Calculated properties

the reaction TiCpCl3* → TiCpCl2* + Cl* on Si-terminated C54-TiSi2(111) precovered with 3.7 N(CH3)2 per nm², 1.36 nm² cell by harmonic transition-state theory on r2SCAN+rVV10//rev-vdW-DF2 (remark: the same calculation in rev-vdW-DF2 missed its lab check on clean surfaces' barriers; the layer rearranges into a higher form than its reference, and a lower one may exist; may be too fast, as any rise to the separated fragments isn't counted) → log10 of the rate constant of the forward reaction in s⁻¹ at 200 °C 0.3, log10 of the rate constant of the forward reaction in s⁻¹ at 300 °C 2.5, log10 of the rate constant of the forward reaction in s⁻¹ at 400 °C 4.0, log10 of the reactive uptake coefficient at 300 °C, excluding site blocking by the layer -8.4
Au in Fm-3m, Y migration by the vacancy mechanism, on Au's site, paired with a vacancy of Au by PBEsol on r2SCAN geometries (remark: not checked against measurements) → E$_m$ (3D) 0.60 eV, highest transition-state energy among the impurity hops, referenced to the ground-state impurity–vacancy complex 0.60 eV, solute–vacancy binding enthalpy at 0 K (positive when the pair is bound) 0.02 eV
α-cristobalite SiO2(101) with 4.9 single silanols per nm², adsorbed product of the step O-SbCl2* + H → O-SbCl* + HCl (earlier: SbCl3 binds at O-H and loses Cl as HCl), coverage 0.61 per nm² by r2SCAN on r2SCAN+rVV10 geometries (remark: the product may have lower forms) → change in vacuum level on adsorption (after minus before) -0.16 eV
a-InGaO (In:Ga = 1:1), O atom (of a hydroxyl; neighbours Ga at 1.92 Å (which has 4 O), Ga at 1.98 Å (4 O); H at 0.977 Å; 0.98 Å from the defect) at interstitial H (charge +1; as a hydroxyl; nearest metals Ga at 2.4 Å, Ga at 2.5 Å, Ga at 2.5 Å, Ga at 2.6 Å and In at 3.2 Å) by r2SCAN ΔSCF (remark: a learned potential made the glass; without the cell's charged background, about 0.2 eV higher per unit of positive charge) → core-electron binding energy shift ΔCEBE of O 1s from the O mean in the defect-free film 1.85 eV
the reaction 2/3 Al(CH3)3(g) + MoO2I2(g) → Mo(s) + 2/3 AlI3(g) + 2 CO(g) + 3 H2(g) by ωB97M(2) with measured sublimation enthalpies (remark: the same calculation in ωB97M-V missed its lab check) → ΔH$_{rxn}$(298 K) 1.28 eV
the reaction Ni(iPr-dad)2* → Ni(CH3CH(CH3)NCHCHNC(CH3)CH3)(iPr-dad)* + H* on Al/Ni-terminated NiAl(110) precovered with 1.8 CH3CH(CH2)CH3 per nm², 1.64 nm² cell, iPr-dad: 1,4-diisopropyl-1,4-diazabutadiene by harmonic transition-state theory on optB88-vdW//rev-vdW-DF2 (remark: the same calculation in rev-vdW-DF2 missed its lab check on clean surfaces' barriers; any barrier to entering the layer is left out; may be too fast, as any rise to the separated fragments isn't counted) → log10 of the reactive uptake coefficient at 300 °C, excluding site blocking by the layer 0.0
AlTi in P4/mmm, #123, suspended 1.14 nm diameter [110]-oriented nanowire, 4-atom-cell indexing, 18-atom period of composition Al$_9$Ti$_9$, T = 300 K, transport along the wire axis by PBEsol on rescaled r2SCAN geometries (remark: not checked against measurements) → ballistic Landauer conductance at μ − E$_F$ = -0.2 eV 7.71 G₀, ballistic Landauer conductance at μ − E$_F$ = -0.1 eV 9.21 G₀, ballistic Landauer conductance at μ − E$_F$ = +0.1 eV 6.36 G₀, ballistic Landauer conductance at μ − E$_F$ = +0.2 eV 5.94 G₀
amorphous In-Ga-Zn oxide (In:Ga:Zn = 2:1:2), O atom (bonded to 2 In and 1 Ga; 2.80 Å from the defect) at an O vacancy holding one H (charge +1; as H on metal; the missing O was bonded to 1 In, 1 Ga and 1 Zn; nearest metals Ga at 1.9 Å, Zn at 2.2 Å, Zn at 2.7 Å, In at 3.0 Å and Ga at 3.7 Å) by HSE06 on r2SCAN geometries (remark: such values missed their lab check; a learned potential made the glass) → NQCC C_Q for ¹⁷O 5.93 MHz